First-principles data

Task: estimate the hybrid DFT (HSE06) result for the (110) surface plane of C1 Nb6 P2 in C2/m (film thickness 12.7 Å) (remark: doubtful: it includes the strain energy of another functional's geometry).
Answer: surface energy γ 2.86 J m⁻²

Q: What does PET-OMAD-S (machine-learned potential) give for Ti substituting for Sr in SrSnO3 in Imma (1 in 8)?
A: The substitutional energy is 2.66 eV.

Task: estimate the hybrid DFT (HSE06) result for the (010) surface plane of Br5 Fr4 Rb1 in Immm (film thickness 10.9 Å).
Answer: ionisation energy 6.33 eV

Q: What does HSEsol give for the (110) surface plane of Sn5 Te6 in C2/m (film thickness 18.6 Å) (remark: doubtful: it includes the strain energy of another functional's geometry)?
A: The surface energy γ is 0.23 J m⁻².

Q: What does DFT (r2SCAN) give for the (110) surface plane of Heusler NdCu₂In (film thickness 4.7 Å)?
A: The DOS within ~0.2 eV of E_F is 1.138 states/eV per atom, the spin polarization near the Fermi level is 47.16 % and the maximum local spin moment is 3.214 Bohr magnetons.

Task: estimate the DFT (LDA) result for the (110) surface plane of Al1 Ni2 V1 in P4/mmm (film thickness 3.7 Å).
Answer: DOS within ~0.2 eV of E_F 1.083 states/eV per atom, spin polarization near the Fermi level 6.11 % and maximum local spin moment 0.634 Bohr magnetons

Task: estimate the DFT (r2SCAN) result for Co2 Fe4 Ni5 Pt5 in Amm2.
Answer: unit cell dimension a 3.742 angstrom, cell parameter along the b axis 7.497 angstrom and unit-cell parameter c 14.39 angstrom

Q: What does MS0 give for the Cd_Pt defect (site 1 of 2) in Ni3Ti-type TiPt₃ (site fraction 1/24) (remark: doubtful: it includes the strain energy of another functional's geometry)?
A: The substitutional energy is 1.54 eV.

Task: estimate the DFT (r2SCAN) result for C1 Cu1 S2 Sb2 in Cm.
Answer: calculated bandgap energy 0.00 eV

Task: estimate the SG4 result for a (100) film of La5Ir2Zn5 (about 12 Å thick (on the ordered crystal's own axes), with Sc for the outermost La).
Answer: work function 3.00 eV

Q: What does DFT (r2SCAN) give for the (100) surface plane of Ir1 Si2 Y2 in P4/mbm (film thickness 6.4 Å)?
A: The surface energy γ is 1.59 J m⁻².

Q: What does hybrid DFT (HSE06) give for In substituting for Si in Y6Si2SbTe3 in P-1 (1 in 6) (remark: doubtful: it includes the strain energy of another functional's geometry)?
A: The substitutional energy is 1.50 eV.